Calculated properties

Mn₄TaHf (P-3m1) by r2SCAN meta-GGA -> formation energy -0.13 eV atom⁻¹